First-principles data

[revPBE] Y2AlSnSi2 (C2/m): density of electronic states g(E) within roughly 0.2 eV on either side of the Fermi level = 0.394 states/eV per atom
[DFT (PBEsol)] (110)-oriented zinc blende GaBi surface (F4̄3m, #216), 11.2-Å-thick slab (remark: doubtful): density of electronic states g(E) within roughly 0.2 eV on either side of the Fermi level = 0.048 states/eV per atom
[DFT (PBEsol)] hexagonal FeRu₃ (P6₃/mmc, #194): density of electronic states g(E) within roughly 0.2 eV on either side of the Fermi level = 0.862 states/eV per atom
[WC] TiNbO4 (Cmmm), (010) surface, 10.2 Å film: density of electronic states g(E) within roughly 0.2 eV on either side of the Fermi level = 0.581 states/eV per atom
[PBE+D3(BJ)] monoclinic WMo₂ReS₈ (Pm, #6), 2D slab, thickness 1 layer: density of electronic states g(E) within roughly 0.2 eV on either side of the Fermi level = 0.400 states/eV per atom
[r2SCAN meta-GGA] (010)-oriented orthorhombic HfZr₂N₃ surface (Immm, #71), 9.1-Å-thick slab: density of electronic states g(E) within roughly 0.2 eV on either side of the Fermi level = 0.416 states/eV per atom
[r2SCAN meta-GGA] HfTa4C5 (C2/m), (100) surface, 13.7 Å film: density of electronic states g(E) within roughly 0.2 eV on either side of the Fermi level = 0.292 states/eV per atom
[DFT (PBEsol)] (100)-oriented orthorhombic Cr₃B₄ surface (Immm, #71), 5.8-Å-thick slab (remark: doubtful): density of electronic states g(E) within roughly 0.2 eV on either side of the Fermi level = 0.789 states/eV per atom
[revPBE+D3(BJ)] CuO (P42/mmc), (101) surface, 7.7 Å film: density of electronic states g(E) within roughly 0.2 eV on either side of the Fermi level = 0.690 states/eV per atom
[DFT (PBE)] (100)-oriented tetragonal LiFeAs surface (P4/nmm, #129), 3.8-Å-thick slab: density of electronic states g(E) within roughly 0.2 eV on either side of the Fermi level = 0.490 states/eV per atom, spin polarization P close to the Fermi level = 16.66 %, maximum site-projected spin moment = 2.061 μ_B
[revPBE] (010)-oriented orthorhombic ordered NiGe₀.₅Si₀.₅ surface (Pmc2₁, #26), 17.2-Å-thick slab: density of electronic states g(E) within roughly 0.2 eV on either side of the Fermi level = 0.443 states/eV per atom
[DFT (PBE)] (111)-oriented Nb surface, 17.9-Å-thick slab (remark: doubtful): density of electronic states g(E) within roughly 0.2 eV on either side of the Fermi level = 1.358 states/eV per atom
[r2SCAN meta-GGA] trigonal Hf₂TiCN₂ (P3m1, #156): density of electronic states g(E) within roughly 0.2 eV on either side of the Fermi level = 0.288 states/eV per atom
[r2SCAN meta-GGA] NiCu, (112̄0)-oriented film, film thickness ~7 Å, {110}-oriented with respect to the parent cubic axes: density of electronic states g(E) within roughly 0.2 eV on either side of the Fermi level = 0.751 states/eV per atom, spin polarization P close to the Fermi level = -60.18 %, maximum site-projected spin moment = 0.687 μ_B
[rev-vdW-DF2] (101̄0)-oriented NiAs-type SnCu surface (P6₃/mmc, #194), 14.6-Å-thick slab (remark: doubtful): density of electronic states g(E) within roughly 0.2 eV on either side of the Fermi level = 0.393 states/eV per atom
[DFT-LDA] VSnS4 (C2/m), sheet, 2 layers (remark: doubtful: the cells may differ in a second way, such as a distortion that only some of them made, so their differences needn't come from the stated change): density of electronic states g(E) within roughly 0.2 eV on either side of the Fermi level = 0.464 states/eV per atom, spin polarization P close to the Fermi level = 40.00 %, maximum site-projected spin moment = 0.543 μ_B